Simulation summary

r2SCAN predicts that Na2Pd(SeO4)2 (P-1) has an average atomic basin volume of sodium from Bader analysis of 9.0 Å3, an average atomic basin volume of palladium from Bader analysis of 19.0 Å3, an average atomic basin volume of selenium from Bader analysis of 8.3 Å3 and an average atomic basin volume of oxygen from Bader analysis of 16.9 Å3.